{"formula": "tetragonal CrFeSe2", "sg": "P-4m2, No. 115", "xc": "rev-vdW-DF2", "energy of formation [eV/atom]": -0.28}
{"formula": "rhombohedral LiCuClBr", "sg": "R3m, No. 160", "xc": "LDA", "remark": "doubtful: it includes the strain energy of another functional's geometry", "energy of formation [eV/atom]": -1.17}
{"formula": "Pb3Si7", "sg": "R3m", "xc": "LDA", "remark": "doubtful: it includes the strain energy of another functional's geometry", "energy of formation [eV/atom]": 0.32}
{"formula": "trigonal TaSn2S6", "sg": "P-3m1, No. 164", "xc": "PET-OMat-S (machine-learned potential)", "remark": "doubtful: it includes the strain energy of another functional's geometry", "energy of formation [eV/atom]": -0.55}
{"formula": "orthorhombic CaSrSn2Se6", "sg": "Imm2, No. 44", "xc": "r2SCAN", "energy of formation [eV/atom]": -1.00}
{"formula": "monoclinic ordered Ga2Se1.5Te1.5", "sg": "C2, No. 5", "xc": "PET-OMAD-S (machine-learned potential)", "energy of formation [eV/atom]": -0.37}
{"formula": "rhombohedral Y2Pt2BiSb", "sg": "R3m, No. 160", "xc": "vdW-DF-cx", "remark": "doubtful: it includes the strain energy of another functional's geometry", "energy of formation [eV/atom]": -1.10}
{"formula": "tetragonal HfCrN2", "sg": "P4/mmm, No. 123", "xc": "PBE", "remark": "doubtful: it includes the strain energy of another functional's geometry", "energy of formation [eV/atom]": -1.08}
{"formula": "hexagonal WPF", "sg": "P-6m2, No. 187", "xc": "rev-vdW-DF2", "energy of formation [eV/atom]": -0.43}
{"formula": "orthorhombic PdAu5Sn2", "sg": "Pmm2, No. 25", "xc": "RPBE", "remark": "doubtful: it includes the strain energy of another functional's geometry", "energy of formation [eV/atom]": -0.12}
{"formula": "tetragonal YCoAgB2", "sg": "I-4m2, No. 119", "xc": "PBEsol", "energy of formation [eV/atom]": -0.13}
{"formula": "tetragonal Ba2ScBiO6", "sg": "P4/mmm, No. 123", "xc": "PBE", "energy of formation [eV/atom]": -2.36}
{"formula": "hexagonal Nb4ZrC2N3", "sg": "P-6m2, No. 187", "xc": "PBEsol", "energy of formation [eV/atom]": -0.89}
{"formula": "rhombohedral TiSn3Te8", "sg": "R-3m, No. 166", "xc": "PBEsol", "energy of formation [eV/atom]": -0.22}
{"formula": "orthorhombic TiTaWAl9", "sg": "Fmm2, No. 42", "xc": "PBE", "energy of formation [eV/atom]": -0.30}
{"formula": "cubic HfSc3N4", "sg": "Pm-3m, No. 221", "xc": "MACE-MPA-0 (machine-learned potential)", "energy of formation [eV/atom]": -2.00}
{"formula": "W2SeTe3", "sg": "Pm", "xc": "r²SCAN+D3(BJ)", "energy of formation [eV/atom]": -0.21}
{"formula": "Sr3SiSe", "sg": "P3m1", "xc": "RPBE", "remark": "doubtful: it includes the strain energy of another functional's geometry", "energy of formation [eV/atom]": -0.72}
{"formula": "Y2NiO4", "sg": "I4/mmm", "xc": "PBEsol", "energy of formation [eV/atom]": -2.82}
{"formula": "FeNiB2", "sg": "P2/c", "xc": "MACE-MPA-0 (machine-learned potential)", "energy of formation [eV/atom]": -0.28}
{"formula": "orthorhombic KBiHf2O6", "sg": "Amm2, No. 38", "case": "relaxed from the Cm phase", "xc": "PBE", "energy of formation [eV/atom]": -2.63}
{"formula": "rhombohedral GaAlAsSb", "sg": "R3m, No. 160", "xc": "PW91", "energy of formation [eV/atom]": -0.30}
{"formula": "monoclinic stannic oxide (SnO2)", "sg": "P21, No. 4", "xc": "PBEsol", "energy of formation [eV/atom]": -1.32, "experiment": "SnO2 (tetragonal, P42/mnm): formation enthalpy -1.995 eV/atom (298.15 K)"}
{"formula": "monoclinic Hf3NbN4", "sg": "C2/c, No. 15", "xc": "PET-MAD-S 1.6 (machine-learned potential)", "energy of formation [eV/atom]": -1.76}